A Cd substitutional in diamond cubic elemental silicon (lowest-energy structure taken separately for each charge) was studied in hybrid DFT (HSE06) (remark: the spin is unsure; a charge isn't stable at this strain), where its defect level (+1/0) above E$_v$ with -2% biaxial strain in the (001) plane, in the energetically preferred orientation equals -0.030 eV and its defect level (+1/0) above E$_v$ with +2% biaxial strain in the (001) plane, in the energetically preferred orientation equals -0.004 eV.